Computed values

According to r2SCAN+rVV10, the etch step (*C)2(*CF)CF + H(g) → (*C)2CHF + *CF• (H• breaking the C-C dimer bond) on diamond(100)(2×1) with each dimer atom capped by one F (lateral cell area of 1.01 nm²) has a r(C-H) at the TS, bond formed of 1.42 Å, a C-C distance at the transition state, a bond that the reaction breaks of 1.75 Å and a lower bound on the imaginary frequency of the first-order saddle point of 1077 1/cm.